Calculated properties

HfZrSi2 (space group P2_1/c); DFT (PBE) (remark: doubtful: it includes the strain energy of another functional's geometry); energy per atom referenced to the Pmn21 atomic arrangement: 0.641 meV/atom